compound & symmetry & case & method & vacuum work function [eV] \\
\hline
Li$_{23}$Sr$_{6}$ & Fm$\bar{3}$m & (100) slab, top layer Li$_{3}$Sr$_{4}$, then 4 Li & DFT (r2SCAN) & 2.66 \\
Sr$_{3}$OsO$_{6}$ & P$\bar{1}$ & (001) slab, top layer half a plane of O, then Sr & DFT (r2SCAN) & 3.08 \\
Sr2Au4Ge3Si & P-4m2 & (001) surface, ending in half a plane of Sr over Au & DFT (r2SCAN) & 2.03 \\
Zr$_{5}$Ga$_{2}$C$_{3}$ & R$\bar{3}$m & (0001) slab, top layer Ga, then Zr and C & DFT (r2SCAN) & 4.49 \\